(101) face of α-cristobalite (SiO2) bearing 4.9 single silanols (≡Si–OH) per square nanometre, reaction O-Si(NMe2)3* + NH3 → O-Si(NH2)(NMe2)2* + HNMe2 (co-reactant's ligand exchange; following O-H* + Si(NMe2)4 → O-Si(NMe2)3* + HNMe2; the grafted Si is bonded to one O of the surface), 1.63 nm² supercell | transition-state theory on r2SCAN+rVV10 (remark: this method missed its lab check on barriers; a higher saddle may lie on the way) | log10 reaction rate (s⁻¹ per free site, from the gas, 1 Torr, 100 °C): -11.1 | log10 reaction rate (s⁻¹ per free site, from the gas, 1 Torr, 200 °C): -8.7 | log10 reaction rate (s⁻¹ per free site, from the gas, 1 Torr, 300 °C): -7.1 | log10 reaction rate (s⁻¹ per free site, from the gas, 1 Torr, 400 °C): -5.9 | log_10 k(100 °C) for barrier crossing by the adsorbed reactant (k in s⁻¹): -9.6 | log_10 k(200 °C) for barrier crossing by the adsorbed reactant (k in s⁻¹): -5.4
(0001) surface of β-Si3N4 covered with NH2 (6.0 nm⁻²) and NH (6.0 nm⁻²), reaction N-SiH2(NEt2)* + NH2 → N-SiH2(NEtCHMe)* + NH3 (hydrogen abstraction by a radical; following N-H* + SiH2(NEt2)2 → N-SiH2(NEt2)* + HNEt2; the grafted Si is bonded to one NH of the surface), 1.50 nm² supercell | transition-state theory on HSE06-D3(BJ)//r2SCAN+rVV10 with a CCSD(T) cluster correction (remark: not checked against measurements) | log10 reaction rate (s⁻¹ per free site, from the gas, 1 Torr, 100 °C): 0.6 | log10 reaction rate (s⁻¹ per free site, from the gas, 1 Torr, 200 °C): 1.3 | log10 reaction rate (s⁻¹ per free site, from the gas, 1 Torr, 300 °C): 1.8 | log10 reaction rate (s⁻¹ per free site, from the gas, 1 Torr, 400 °C): 2.1
H-covered Ge(001)-2×1, reaction GeCl2(g) + H* → GeHCl2* (insertion in a surface bond) at a surface Ge atom, 2.56 nm² cell | transition-state theory on r2SCAN+rVV10 (remark: not checked against measurements) | base-10 logarithm of the per-site rate (s⁻¹, per free site) of barrier crossing from the gas at 1 Torr and 300 °C: -3.1 | base-10 logarithm of the per-site rate (s⁻¹, per free site) of barrier crossing from the gas at 1 Torr and 400 °C: -2.4 | base-10 logarithm of the per-site rate (s⁻¹, per free site) of barrier crossing from the gas at 1 Torr and 500 °C: -1.9 | base-10 logarithm of the rate constant (s⁻¹) at 300 °C, with the adsorbed state as the initial state: 2.4 | base-10 logarithm of the rate constant (s⁻¹) at 400 °C, with the adsorbed state as the initial state: 3.9 | base-10 logarithm of the rate constant (s⁻¹) at 500 °C, with the adsorbed state as the initial state: 5.1
Si(110) surface with all other surface sites capped by H, reaction SiH3Cl(g) → SiH2Cl* + H* (dissociative adsorption) at two top atoms that face each other across a trough (bare Si and bare Si), 1.25 nm² surface cell | transition-state theory on r2SCAN+rVV10 (remark: this method missed its lab check on barriers) | base-10 logarithm of the per-site rate (s⁻¹, per free site) of barrier crossing from the gas at 1 Torr and 400 °C: 2.8 | base-10 logarithm of the per-site rate (s⁻¹, per free site) of barrier crossing from the gas at 1 Torr and 600 °C: 2.8 | base-10 logarithm of the per-site rate (s⁻¹, per free site) of barrier crossing from the gas at 1 Torr and 800 °C: 2.8 | base-10 logarithm of the per-site rate (s⁻¹, per free site) of barrier crossing from the gas at 1 Torr and 1000 °C: 2.9 | base-10 logarithm of the rate constant (s⁻¹) at 400 °C, with the adsorbed state as the initial state: 10.9 | base-10 logarithm of the rate constant (s⁻¹) at 600 °C, with the adsorbed state as the initial state: 11.1